Computed values

- C9H4OF4 [P1]: r2SCAN+rVV10 elastic constant C24 4.3 GPa, elastic constant C25 0.0 GPa, elastic constant C26 -6.2 GPa, elastic constant C34 7.2 GPa, elastic constant C35 8.9 GPa, elastic constant C36 2.1 GPa
- triclinic C28H34 [P-1]: r2SCAN+rVV10 elastic constant C44 10.6 GPa, elastic constant C55 9.1 GPa, elastic constant C66 7.3 GPa, elastic constant C14 2.5 GPa, elastic constant C15 3.4 GPa, elastic constant C16 0.3 GPa
- Mn7Al12 [P-1]: r²SCAN elastic constant C11 200 GPa, elastic constant C12 41.9 GPa, elastic constant C13 37.8 GPa, elastic constant C22 203 GPa, elastic constant C23 45.7 GPa, elastic constant C33 210 GPa
- orthorhombic V2O5 [Pbam]: r²SCAN elastic constant C44 40.8 GPa, elastic constant C55 8.8 GPa, elastic constant C66 42.6 GPa
- tetragonal InZn4Ag3Ca2 [P-4m2]: r²SCAN elastic constant C11 62.8 GPa, elastic constant C12 61.2 GPa, elastic constant C13 58.6 GPa, elastic constant C33 88.2 GPa, elastic constant C44 16.6 GPa, elastic constant C66 22.3 GPa
- triclinic NiCu4Si2S7 [P1]: r²SCAN elastic constant C11 123 GPa, elastic constant C12 71.3 GPa, elastic constant C13 74.2 GPa, elastic constant C22 137 GPa, elastic constant C23 53.2 GPa, elastic constant C33 139 GPa
- tetragonal AgF2 [I4/mcm]: r²SCAN elastic constant C11 83.3 GPa, elastic constant C12 44.5 GPa, elastic constant C13 54.1 GPa, elastic constant C33 111 GPa, elastic constant C44 14.9 GPa, elastic constant C66 21.1 GPa
- MgGa2O4 [Cm]: r²SCAN elastic constant C44 85.2 GPa, elastic constant C55 82.0 GPa, elastic constant C66 106 GPa, elastic constant C15 -25.6 GPa, elastic constant C25 30.9 GPa, elastic constant C35 3.8 GPa
- orthorhombic TiAl2O5 [Cmc2_1]: r²SCAN elastic constant C11 374 GPa, elastic constant C12 168 GPa, elastic constant C13 152 GPa, elastic constant C22 360 GPa, elastic constant C23 92.0 GPa, elastic constant C33 350 GPa
- triclinic Fe3Cr2TiP6O24 [P1]: r2SCAN+U elastic constant C11 198 GPa, elastic constant C12 124 GPa, elastic constant C13 92.7 GPa, elastic constant C22 198 GPa, elastic constant C23 111 GPa, elastic constant C33 211 GPa
- triclinic C28H24CoN4O10 [P-1]: r2SCAN+rVV10 elastic constant C24 -3.4 GPa, elastic constant C25 0.2 GPa, elastic constant C26 6.6 GPa, elastic constant C34 -5.2 GPa, elastic constant C35 -21.3 GPa, elastic constant C36 4.4 GPa
- Sb8Se9S3 [P-1]: r2SCAN+rVV10 elastic constant C24 0.2 GPa, elastic constant C25 -0.2 GPa, elastic constant C26 0.0 GPa, elastic constant C34 0.0 GPa, elastic constant C35 0.0 GPa, elastic constant C36 0.1 GPa